DFT results

Calculations on AgAu₂InBi₂ [P4̄m2] with DFT (LDA) (remark: doubtful: it includes the strain energy of another functional's geometry) yield an E_form of -0.03 eV per atom.